Computed values

Compound; Space group; Theory; Remark; Formation enthalpy [eV atom⁻¹]
Co2GaSn3; Fmm2, orthorhombic; LDA; doubtful: it includes the strain energy of another functional's geometry; -0.09
Ge3Sn3Si2; Cm; mBEEF; doubtful: it includes the strain energy of another functional's geometry; 0.09
Zr5ScFe4Cu2; I4/mmm, tetragonal; SevenNet-0 (machine-learned potential); -; -0.20
Fe4Pd2Pt3; Fmm2, orthorhombic; r2SCAN; -; -0.20
Cu4PbGeS4Se2; Cm, monoclinic; TM; doubtful: it includes the strain energy of another functional's geometry; -0.20
La2Co3Ir3Rh4; Imm2, orthorhombic; MACE-MPA-0 (machine-learned potential); -; -0.25
Pd2Ni; I4/mmm; HSE06; doubtful: it includes the strain energy of another functional's geometry; -0.22
Ti3VZnAlC2; Cm, monoclinic; r2SCAN; -; -0.69